At the SCAN level, hexagonal rubidium telluride (Rb₂Te) in P6₃/mmc shows an electron effective mass m* of 0.26 m_0.
At the DFT (LDA) level, trigonal GeSi₅C₆ in P31m shows an electron effective mass m* of 0.34 m_0.
At the r²SCAN+rVV10 level, hexagonal RbMgBO₃ in P6₃/mmc shows an electron effective mass m* of 0.41 m_0.
At the DFT (LDA) level, Ga4TeSeS2 in P3m1 shows an electron effective mass m* of 0.11 m_0.
At the r²SCAN+rVV10 level, monoclinic molybdenum sulfide selenide (MoSeS) in C2/m (biaxial ε_∥ = -2%, (100) plane) (remark: doubtful) shows an electron effective mass m* of 0.52 m_0.
According to TPSS, monoclinic cadmium metastannate (CdSnO₃) in C2/m (ε_[010] = -2.4%, uniaxial) has an electron effective mass m* of 0.20 m_0.
According to DFT-r2SCAN, orthorhombic Cd₂SSe in I2₁2₁2₁ (biaxial ε_∥ = -2%, (001) plane) has an electron effective mass m* of 0.12 m_0.
At the DFT-r2SCAN level, monoclinic Zn₆MoWN₈ in Pm (biaxial ε_∥ = +1.5%, (010) plane) (remark: doubtful) shows an electron effective mass m* of 1.61 m_0.